Formula	Symmetry	System	Method	Remark	⁹¹Zr Fermi contact term A$_{iso}$ [MHz]
monoclinic ZrO2	P21/c	Ge on Zr's site next to N on O's site, charge 0, spin 1/2, on the O site with 3 Zr at a mean 2.09 Å, about C1 symmetry, nucleus: Zr with 6 O at 2.05 to 2.31 Å and 1 N at 2.25 Å, 2.25 Å from the atom with the most spin	DFT-HSE06	this charge is never the stable one; the isotropic part is numerically unsure by about 3 MHz; the isotropic part lacks core polarization	14.1